With r²SCAN with half a core hole, we obtain for an O atom (neighbours Ga at 1.86 Å (which has 5 O), Zn at 1.97 Å (4 O), Zn at 2.14 Å (5 O), In at 2.20 Å (5 O)) in amorphous InGaZnO4 (defect-free, quenched sample 6, 1 eV broadening, energy scale calibrated to ZnO's measured peak) (remark: such values missed their lab check; a learned potential made the glass) an onset energy of the oxygen K-edge NEXAFS spectrum at the 0.25 Mb level of 532.37 eV, an E_centroid (O K-edge XAS, 528–548 eV) of 538.96 eV, a location of the 1st of 2 maxima in the O K-edge absorption cross-section of 535.2 eV and an absorption peak position E_peak at the O K edge (peak 2 of 2) of 537.5 eV. Calculations on an O atom (neighbours Ga at 1.88 Å (which has 5 O), In at 2.15 Å (5 O), In at 2.16 Å (5 O), In at 2.33 Å (7 O)) in indium gallium oxide (amorphous, 1 In per 1 Ga) (defect-free, melt-quenched sample 1, broadened by 1 eV, energy scale aligned to the experimental peak of ZnO) with r²SCAN with half a core hole (remark: such values missed their lab check; a learned potential made the glass) yield an onset energy of the oxygen K-edge NEXAFS spectrum at the 0.25 Mb level of 531.92 eV, an E_centroid (O K-edge XAS, 528–548 eV) of 538.86 eV, a location of the 1st of 4 maxima in the O K-edge absorption cross-section of 534.5 eV, an absorption peak position E_peak at the O K edge (peak 2 of 4) of 537.3 eV, a position of the 3rd of 4 oxygen K-edge X-ray absorption peaks of 541.1 eV and a photon energy of the 4th of 4 absorption maxima at the oxygen K edge of 542.6 eV.